Task: estimate the PBEsol result for rhombohedral Cr₂TaNbC₄ (space group R3̄m).
Answer: density ρ 9.064 g/cm3, average nearest-neighbour interatomic distance 2.111 angstrom, unit-cell parameter a 3.073 angstrom, c 28.63 angstrom and mean distance d_avg of the 6 nearest atoms from the Nb site 2.196 angstrom

Q: What does PBEsol give for MnCrIr2 (space group P2/m)?
A: The density ρ is 16.40 g/cm3, the average nearest-neighbour interatomic distance is 2.528 angstrom, the unit-cell parameter a is 4.554 angstrom, the lattice parameter b is 2.641 angstrom, the c is 8.274 angstrom and the lattice angle β of the conventional cell is 90.01 deg.

Task: estimate the r²SCAN result for trigonal BiTlKH (space group P3m1).
Answer: density ρ 6.267 g/cm3, average nearest-neighbour interatomic distance 2.389 angstrom, unit-cell parameter a 4.782 angstrom, c 6.067 angstrom and average distance from the Tl site to its first coordination shell 1.886 angstrom

Q: What does r²SCAN give for orthorhombic Cu₄Y₃As₄ (space group Immm)?
A: The density ρ is 6.745 g/cm3, the average nearest-neighbour interatomic distance is 2.550 angstrom, the unit-cell parameter a is 3.908 angstrom, the lattice parameter b is 4.016 angstrom, the c is 25.75 angstrom and the average distance from the Cu site to its first coordination shell is 2.406 angstrom.

Task: estimate the r²SCAN+rVV10 result for PbSe (space group I4/mmm).
Answer: density ρ 8.179 g/cm3, average nearest-neighbour interatomic distance 3.071 angstrom, unit-cell parameter a 4.343 angstrom, c 6.161 angstrom and mean distance d_avg of the 3 nearest atoms from the Se site 3.071 angstrom
In experiments on PbSe (cubic, Fm-3m), the density is 8.15 g/cm³.

Task: estimate the PBEsol result for γ′-Co₄N (ε_[001] = +1%, uniaxial).
Answer: density ρ 8.351 g/cm3, average nearest-neighbour interatomic distance 1.986 angstrom, minimum first-shell distance around N 1.830 angstrom, d_max from N to its first coordination shell 1.853 angstrom and mean lateral strain ε_lat -0.237 %

Task: estimate the HSE06 result for tetragonal MnTl₂SiTe₄ (space group I4̄2m).
Answer: density ρ 6.478 g/cm3, average nearest-neighbour interatomic distance 2.802 angstrom, unit-cell parameter a 8.579 angstrom, c 6.981 angstrom and mean distance d_avg of the 2 nearest atoms from the Te site 2.658 angstrom

Q: What does r²SCAN give for Sr2Cu2Cr2TeS5 (space group Pm)?
A: The density ρ is 4.634 g/cm3, the average nearest-neighbour interatomic distance is 2.496 angstrom, the unit-cell parameter a is 8.064 angstrom, the lattice parameter b is 3.817 angstrom, the c is 8.426 angstrom and the lattice angle β of the conventional cell is 106.4 deg.

Task: estimate the r²SCAN result for tetragonal InAlAg₆Mg₈ (space group I4/mmm).
Answer: density ρ 5.440 g/cm3, average nearest-neighbour interatomic distance 2.874 angstrom and mean distance d_avg of the 14 nearest atoms from the In site 3.201 angstrom

Task: estimate the HSE06 result for orthorhombic HgPbSe₂ (space group Pmc2₁).
Answer: density ρ 6.936 g/cm3, average nearest-neighbour interatomic distance 2.716 angstrom, unit-cell parameter a 4.354 angstrom, lattice parameter b 9.214 angstrom and mean distance d_avg of the 4 nearest atoms from the Hg site 2.687 angstrom

Q: What does r²SCAN give for monoclinic HgPb₂Se₂Cl₂ (space group C2/m)?
A: The density ρ is 6.277 g/cm3, the average nearest-neighbour interatomic distance is 2.752 angstrom, the unit-cell parameter a is 14.74 angstrom, the lattice parameter b is 4.335 angstrom, the c is 8.514 angstrom and the lattice angle β of the conventional cell is 124.9 deg.

Task: estimate the r²SCAN+rVV10 result for monoclinic SnReTeS₂Se (space group Cm).
Answer: density ρ 6.732 g/cm3, average nearest-neighbour interatomic distance 2.478 angstrom, unit-cell parameter a 11.98 angstrom, lattice parameter b 7.035 angstrom, c 8.940 angstrom and lattice angle β of the conventional cell 131.1 deg